Calculated properties

Within DD-PBE0 on HSE06 geometries, Be on Ga's site next to Ca on Ga's site in wurtzite GaN (space group P63mc) (charge -1, spin 1/2, about C1 symmetry, nucleus: Ga with 4 N at 1.91 to 1.98 Å, 1.98 Å from the atom with the most spin) (remark: the isotropic part lacks core polarization) is found to have an A_iso(⁶⁹Ga) of -81.1 MHz and an axial hyperfine coupling constant b of ⁶⁹Ga (with A∥ = a + 2b) of -2.49 MHz.